First-principles data

Within DFT (LDA), boron phosphide [P-6m2] ((0001)-plane biaxial strain: +2%) is found to have a m_e* of 0.31 m0. Experiment gives unstrained BP (zincblende, F-43m) an electron mass of 0.67 m_e (300 K).
In2O2BrI [P4mm] was studied in PBE+D3, where its enthalpy of formation equals -1.18 eV/atom.